[DFT-r2SCAN] Y4RhIn (space group C2/c): net magnetic moment μ = 0.03 μB per atom
[DFT-r2SCAN] Mn (space group Im-3m): net magnetic moment μ = 0.00 μB per atom